First-principles data

TiTa₅C₃ (C2/m, No. 12) | r2SCAN meta-GGA | CIELAB lightness L* 75 | a* value 1 | b* 1 | chroma C* 1
Hf₂Cu₂Zn (P4/mbm, No. 127) | r2SCAN meta-GGA | CIELAB lightness L* 77 | a* value 1 | b* 2 | chroma C* 2
BaPd₃Pt₂ (P6/mmm, No. 191) | r2SCAN meta-GGA | CIELAB lightness L* 81 | a* value 2 | b* 1 | chroma C* 2
Sc2Ni3CuSi4 (P-4m2) | r2SCAN meta-GGA | CIELAB lightness L* 73 | a* value -1 | b* -2 | chroma C* 3
Hf₂MoAl (Fm3̄m, No. 225) | r2SCAN meta-GGA | CIELAB lightness L* 74 | a* value 5 | b* -4 | chroma C* 6
Pd₃AgAu₄ (I4/mmm, No. 139) | r2SCAN meta-GGA | CIELAB lightness L* 80 | a* value 2 | b* 7 | chroma C* 7
Ba₂Mg₃Zn₆ (Cmmm, No. 65) | r2SCAN meta-GGA | CIELAB lightness L* 84 | a* value 0.00 | b* 3 | chroma C* 3
NbAgIn2 (P4/mmm) | r2SCAN meta-GGA | CIELAB lightness L* 73 | a* value -1 | b* 0.00 | chroma C* 1
Y₂Ni₄InSn₃ (P4̄m2, No. 115) | r2SCAN meta-GGA | CIELAB lightness L* 71 | a* value 3 | b* 5 | chroma C* 6
Sc4MgRh2Ga (R-3m) | r2SCAN meta-GGA | CIELAB lightness L* 66 | a* value 3 | b* -6 | chroma C* 7
Sc₅SbS₄ (Immm, No. 71) | r2SCAN meta-GGA | CIELAB lightness L* 60 | a* value 4 | b* 8 | chroma C* 9
Ba2MgZn3Si4 (P-4m2) | r2SCAN meta-GGA | CIELAB lightness L* 74 | a* value 0.00 | b* -6 | chroma C* 6
FeNi₇ (Fm3̄m, No. 225) | r2SCAN meta-GGA | CIELAB lightness L* 86 | a* value 0.00 | b* 4 | chroma C* 4
SrSc₂Pt₃ (P4/mmm, No. 123) | r2SCAN meta-GGA | CIELAB lightness L* 80 | a* value 0.00 | b* 15 | chroma C* 15
BaSrRhCu (R3m, No. 160) | r2SCAN+rVV10 | CIELAB lightness L* 73 | a* value 2 | b* -3 | chroma C* 4
Hf2Au6Zn (C2/m) | r2SCAN meta-GGA | CIELAB lightness L* 75 | a* value 0.00 | b* -1 | chroma C* 1
Mg2Pd3Pt (Cmmm) | r2SCAN meta-GGA | CIELAB lightness L* 82 | a* value -1 | b* 3 | chroma C* 3
ScTiGa (P4/nmm, No. 129) | r2SCAN meta-GGA | CIELAB lightness L* 76 | a* value 5 | b* 1 | chroma C* 5
GeNb3S6 (P63/mcm) | r2SCAN meta-GGA | CIELAB lightness L* 70 | a* value -2 | b* 2 | chroma C* 3
SrCu₂GaSe₄ (I4̄2m, No. 121) | r2SCAN meta-GGA | CIELAB lightness L* 55 | a* value 6 | b* -9 | chroma C* 11
Mg₂Ir₃Ga₂ (R3̄m, No. 166) | r2SCAN meta-GGA | CIELAB lightness L* 83 | a* value -1 | b* 7 | chroma C* 7
CaNiCu₂Ga₄ (R3̄m, No. 166) | r2SCAN meta-GGA | CIELAB lightness L* 76 | a* value 6 | b* -1 | chroma C* 6
TiNb₂C₂ (C2/c, No. 15) | r2SCAN meta-GGA | CIELAB lightness L* 77 | a* value -2 | b* 10 | chroma C* 10
YSc₄Pt₅ (P4/mmm, No. 123) | r2SCAN meta-GGA | CIELAB lightness L* 78 | a* value -4 | b* 29 | chroma C* 30
PdAuGa₂ (C2/m, No. 12) | r2SCAN meta-GGA | CIELAB lightness L* 79 | a* value 4 | b* 5 | chroma C* 6
AgBiGeTe₃ (Imm2, No. 44) | r2SCAN+rVV10 | CIELAB lightness L* 90 | a* value -1 | b* 0.00 | chroma C* 1
Cu3Au3Zn2 (Immm) | r2SCAN meta-GGA | CIELAB lightness L* 88 | a* value 6 | b* 18 | chroma C* 19
Rb₂MgGaSb₂ (Ibam, No. 72) | r2SCAN+rVV10 | CIELAB lightness L* 68 | a* value 4 | b* 9 | chroma C* 9
TiAgB (P3̄m1, No. 164) | r2SCAN meta-GGA | CIELAB lightness L* 75 | a* value 3 | b* 10 | chroma C* 11
Sr₃Zn₄Sn₄ (Immm, No. 71) | r2SCAN meta-GGA | CIELAB lightness L* 74 | a* value 3 | b* -1 | chroma C* 3
Sr₂LaSe₃ (P3̄m1, No. 164) | r2SCAN+rVV10 | CIELAB lightness L* 37 | a* value 21 | b* -8 | chroma C* 23
Au₄SnP₁₀ (R3m, No. 160) | r2SCAN meta-GGA | CIELAB lightness L* 73 | a* value -1 | b* 0.00 | chroma C* 1